Simulation summary

Task: estimate the LDA result for the (11-20) surface of BaNbRhO6 (space group P312) (5.3 Å film) (remark: doubtful: it includes the strain energy of another functional's geometry).
Answer: E<sub>surf</sub> 0.91 J m-2

Task: estimate the r²SCAN result for ZnCdMgS<sub>3</sub>(10-10) (space group #186) (6.9 Å film).
Answer: E<sub>surf</sub> 0.77 J m-2

Q: What does PBEsol give for InAgSTe(010) (space group #9) (4.3 Å film)?
A: The E<sub>surf</sub> is 0.30 J m-2.

Task: estimate the HSE06 result for InPd(001) (space group #198) (5.2 Å film) (remark: doubtful: it includes the strain energy of another functional's geometry).
Answer: E<sub>surf</sub> 0.96 J m-2

Task: estimate the PET-MAD-S 1.6 (machine-learned potential) result for Os<sub>2</sub>U(10-10) (space group #194) (4.7 Å film).
Answer: E<sub>surf</sub> 2.67 J m-2

Q: What does HSE06 give for Sn<sub>6</sub>Cu<sub>3</sub>Co(001) (space group #14) (18.2 Å film) (remark: doubtful: it includes the strain energy of another functional's geometry)?
A: The E<sub>surf</sub> is 0.76 J m-2.

Q: What does vdW-DF3-opt2 give for AlSiO<sub>3</sub>(10-10) (space group #162) (16.4 Å film) (remark: doubtful: it includes the strain energy of another functional's geometry)?
A: The E<sub>surf</sub> is 1.58 J m-2.

Task: estimate the HSE06 result for the (100) surface of Lu2TlF7 (space group Cmmm) (3.4 Å film).
Answer: E<sub>surf</sub> 0.46 J m-2

Task: estimate the r²SCAN result for the (0001) surface of NiGeO3 (space group R-3) (13.6 Å film).
Answer: E<sub>surf</sub> 1.00 J m-2

Q: What does HISS give for the (001) surface of CrBr2 (space group P42/mnm) (7.5 Å film) (remark: doubtful: it includes the strain energy of another functional's geometry)?
A: The E<sub>surf</sub> is 0.58 J m-2.

Q: What does r²SCAN give for the (100) surface of Fe3PdNi6 (space group P21/m) (12.6 Å film)?
A: The E<sub>surf</sub> is 2.25 J m-2.

Task: estimate the r2SCAN+D3(BJ)-ATM result for AgW(010) (space group #67) (8.9 Å film) (remark: doubtful: it includes the strain energy of another functional's geometry).
Answer: E<sub>surf</sub> 2.11 J m-2

Q: What does N12 give for SnAuPdSb(11-20) (space group #156) (6.3 Å film)?
A: The E<sub>surf</sub> is 0.72 J m-2.

Task: estimate the MACE-MPA-0 (machine-learned potential) result for Sc<sub>4</sub>YN<sub>5</sub>(100) (space group #12) (4.6 Å film).
Answer: E<sub>surf</sub> 2.58 J m-2

Q: What does HISS give for AgAu<sub>3</sub>(100) (space group #139) (6.1 Å film) (remark: doubtful: it includes the strain energy of another functional's geometry)?
A: The E<sub>surf</sub> is 1.00 J m-2.

Q: What does PBEsol give for the (101) surface of VRh (space group P4/mmm) (8.7 Å film)?
A: The E<sub>surf</sub> is 2.62 J m-2.

Q: What does PBEsol give for SrBa(10-10) (space group #164) (3.7 Å film)?
A: The E<sub>surf</sub> is 0.42 J m-2.

Q: What does EAM (force field) give for AuPd<sub>8</sub>(100) (space group #139) (8.3 Å film)?
A: The E<sub>surf</sub> is 1.71 J m-2.

Q: What does PET-OMat-S (machine-learned potential) give for Pd<sub>3</sub>Pt<sub>4</sub>Ir(100) (space group #139) (7.8 Å film) (remark: doubtful: the cells may differ in a second way, such as a distortion that only some of them made, so their differences needn't come from the stated change)?
A: The E<sub>surf</sub> is 1.87 J m-2.

Task: estimate the r²SCAN result for MoWTa<sub>2</sub>P<sub>4</sub>(11-20) (space group #187) (6.5 Å film).
Answer: E<sub>surf</sub> 2.54 J m-2

Task: estimate the rMS-RPBEl result for scandium monoselenide(11-20) (space group #187) (12.6 Å film) (remark: doubtful: it includes the strain energy of another functional's geometry).
Answer: E<sub>surf</sub> 0.71 J m-2

Q: What does HSE06 give for the (101) surface of Ti2Cr (space group I4/mmm) (11.6 Å film) (remark: doubtful: it includes the strain energy of another functional's geometry)?
A: The E<sub>surf</sub> is 2.51 J m-2.

Task: estimate the PBEsol result for NiYb<sub>2</sub>BaO<sub>5</sub>(100) (space group #71) (5.5 Å film) (remark: doubtful: the cells may be in different spin or electronic states, so their differences needn't come from the stated change).
Answer: E<sub>surf</sub> 1.47 J m-2

Q: What does SOGGA give for Ni<sub>3</sub>RuY<sub>4</sub>(110) (space group #123) (4.7 Å film) (remark: doubtful: it includes the strain energy of another functional's geometry)?
A: The E<sub>surf</sub> is 1.28 J m-2.

Q: What does HSE06 give for Ag<sub>3</sub>Au<sub>2</sub>Pd<sub>2</sub>(001) (space group #12) (12.5 Å film) (remark: doubtful: it includes the strain energy of another functional's geometry)?
A: The E<sub>surf</sub> is 1.01 J m-2.

Q: What does HSE06 give for MnSc<sub>2</sub>Mg<sub>2</sub>S<sub>6</sub>(110) (space group #12) (10.4 Å film)?
A: The E<sub>surf</sub> is 0.75 J m-2.

Q: What does r²SCAN give for Ga<sub>2</sub>InB<sub>2</sub>P<sub>5</sub>(11-20) (space group #160) (7.3 Å film)?
A: The E<sub>surf</sub> is 0.50 J m-2.

Q: What does HSEsol give for Ti<sub>3</sub>Hf<sub>2</sub>CN<sub>4</sub>(110) (space group #107) (6.5 Å film) (remark: doubtful: it includes the strain energy of another functional's geometry)?
A: The E<sub>surf</sub> is 1.63 J m-2.

Task: estimate the LDA result for Y<sub>5</sub>TeSe<sub>5</sub>(100) (space group #12) (12.2 Å film) (remark: doubtful: it includes the strain energy of another functional's geometry).
Answer: E<sub>surf</sub> 1.41 J m-2

Q: What does PET-OMAD-S (machine-learned potential) give for Mo<sub>4</sub>WNb<sub>5</sub>(101) (space group #123) (6.3 Å film)?
A: The E<sub>surf</sub> is 3.19 J m-2.

Task: estimate the HSE06 result for In<sub>5</sub>Rh<sub>2</sub>(110) (space group #12) (11.1 Å film) (remark: doubtful: it includes the strain energy of another functional's geometry).
Answer: E<sub>surf</sub> 1.09 J m-2

Q: What does SevenNet-l3i5 (machine-learned potential) give for the (010) surface of MgCdSSe (space group Pm) (10.4 Å film)?
A: The E<sub>surf</sub> is 0.41 J m-2.